First-principles data

At the PBEsol level, the band of the rock of CH3 bonded to N (mixed with the antisymmetric N-C stretch of CH3 bonded to N; the 4th highest in wavenumber of 4 such; one mode per cell) at the reacting site after the step SiMe3(NMe2) → SiMe3* + NMe2* on Cu(110) with no preadsorbed species (1.1 nm² cell) (remark: not checked against measurements; the product may have lower forms) shows a surface-normal component of the infrared intensity per cell of 0.0 km/mol.
According to PBEsol on rescaled r²SCAN geometries, an additional F atom in a-Ir45Ta55 (in one cell, at the highest saddle of the easiest endless path, with nearby atoms Ta 2.03, Ta 2.12, Ta 2.15, Ta 2.40 Å away, without zero-point energy) (remark: not checked against measurements; a site's energy may be too low, if the glass itself settled; a most stable site has a host atom moved to another place, and a lower one may have been missed; for H in metallic glasses such barriers are mostly above the measured ones; a learned potential made the glass) has a diffusion energy barrier of 2.08 eV.
At the r²SCAN+rVV10 level, the band of the bend of OH bonded to Al (mixed with the symmetric Al-O stretch of OH bonded to Al; skeletal bend at Al bonded to four O; the higher in wavenumber of 2 such; one mode per cell) at the reacting site before the step Al-O-H* + HfCl4 → Al-O-HfCl3* + HCl (earlier: AlMe3 monomer binds at O-H and loses Me as CH4, then H2O replaces the grafted group's Me with OH, releasing CH4 (twice)) on (101)-oriented alpha-cristobalite SiO2 with 4.9 Q3 Si-OH surface sites per nm² (1.6 nm² cell) (remark: less sure, as it couples to atoms that were held) shows a band composition (share of the assigned motion) of 33 %.
According to r2SCAN, a Zn atom (bonded to 4 O; 3.43 Å from the defect) at interstitial H (charge +1; as a hydroxyl; nearest metals In at 2.5 Å, In at 2.5 Å, In at 2.6 Å, In at 3.1 Å and Ga at 3.3 Å) in In-Ga-Zn oxide (amorphous, 3:2:1 metal atomic ratio) (remark: such values missed their lab check; a learned potential made the glass) has a zinc-67 quadrupolar coupling C_Q of 18.7 MHz and a quadrupolar asymmetry parameter ηQ of 0.18.
According to HSE06 on r²SCAN+rVV10 geometries, (Y, Ta) co-doped monoclinic HfO2 (P21/c) with 6.25% Y and 6.25% Ta on the cation sites (clamped to the polar phase's (001) plane at 0% biaxial strain, in its own lowest orientation, one quasi-random Hf28Y2Ta2O64 cell) (remark: not checked against measurements) has a ΔE vs. polar Pca21 film of -51.0 meV per formula unit.
At the RPBE//rev-vdW-DF2 level, Ru(EtCp) adsorbed on Ru(10-15) precovered with 11.8 O per nm² (1.35 nm² cell) (remark: the same calculation in rev-vdW-DF2 missed its lab check on clean surfaces; an adsorbate's ring lies on the surface, and has nearly left its metal; the search may have missed a lower arrangement of the layer; it binds differently on the clean surface) shows a change in adsorbate binding energy from the clean surface (positive = weakened, negative = strengthened) of 1.15 eV.
According to PBEsol, RuSi (space group Pm-3m) (in shear on (001) along [100], other stresses relaxed) has a Cauchy shear stress at 1.4% shear strain of 1.10 GPa, a Cauchy shear stress at 3.5% shear strain of 3.00 GPa, a Cauchy shear stress at 7% shear strain of 6.69 GPa and a Cauchy shear stress at 10.5% shear strain of 10.6 GPa.
According to r2SCAN, an O atom (bonded to 2 Ga and 1 Zn; 3.44 Å from the defect) at interstitial H (charge -1; as a hydroxyl; nearest metals Ga at 2.4 Å, Zn at 2.5 Å, Zn at 2.6 Å, Zn at 2.6 Å and Ga at 2.7 Å) in amorphous GaZnO_x (Ga/Zn = 2/1) (remark: such values missed their lab check; a learned potential made the glass; metals trap two of the electrons; includes a lasting rearrangement of the glass) has a nuclear quadrupole coupling constant C_Q of ¹⁷O of 5.27 MHz and a quadrupolar asymmetry parameter ηQ of 0.58.
At the RPBE//r²SCAN+rVV10 level, the etch step *HfCl2 + HCl(g) → *HfCl2-Cl + H (on 1 O), where Cl is shared with Hf (HCl splitting its H-Cl bond; once the site has reacted with 2 HCl) on bare monoclinic HfO2(001) (1.06 nm² cell) (remark: not checked against measurements; the surface is metastable, as it has a lower form) shows a ΔE from the separated reactants to the product of -0.27 eV.
According to r2SCAN, the O(i)–O(i) pair in hexagonal La2O3 (charge -2, at a 6-fold site of O, C1 symmetry, atom: the defect's O nearest to La, with 6 La and 6 O as neighbours) has an ωE (stiffest axis, all other atoms clamped) of 393 cm^-1, an Einstein wavenumber along the intermediate principal axis (all other atoms fixed) of 379 cm^-1 and a lowest principal Einstein frequency of the atom with the rest of the lattice held fixed of 311 cm^-1.
At the r2SCAN level, an O atom (bonded to 4 In; 3.38 Å from the defect) at an O vacancy with one H 2.5 Å away (charge -1; as H on metal; the missing O was bonded to 3 In and 1 Ga; the metals nearest to the vacant site are Ga at 1.6 Å, In at 2.1 Å, In at 2.2 Å, In at 2.4 Å and In at 3.6 Å) in In-Ga-Zn oxide (amorphous, 10:1:1 metal atomic ratio) (remark: such values missed their lab check; a learned potential made the glass; the structure isn't a minimum in HSE06; metals trap two of the electrons, and in HSE06 such forms are almost never as stable as charge +1; the sign means little, as η is near 1) shows a nuclear quadrupole coupling constant C_Q of ¹⁷O of -2.50 MHz and a quadrupolar asymmetry parameter ηQ of 0.98.
According to DD-PBE0 on HSE06 geometries, the Si(Ga)–N(P) pair in 3C-GaP (charge 0, spin 1/2, about Cs symmetry, nucleus: Ga with 4 P at 2.36 to 2.38 Å, 7.37 Å from the atom with the most spin, mean of 2 alike) (remark: probably depends on the cell's size) has an atomic spin population (Voronoi partitioning) of 0.016 electrons.